DFT results

Fe3PtNi2 (P4/mmm) | LAK | magnetic moment: 1.85 μ_B/atom
CdZn2S2Se (Imm2) | Stillinger-Weber (force field) | cell volume per atom: 22.3 Å³/atom
LiHg5O3F5 (R3m), on the lattice of LiCd5O3F5 | DFT-LDA (remark: doubtful) | electronic density of states near the Fermi level (within about 0.4 eV): 0.123 states/eV per atom
PtNiSi2 (Pmc21), +2.4% uniaxial strain along [010] | DFT (r2SCAN) | electronic density of states near the Fermi level (within about 0.2 eV): 0.264 states/eV per atom | strain energy E_s: 4.677 meV/atom | uniaxial stress σ (positive in tension): 4.425 GPa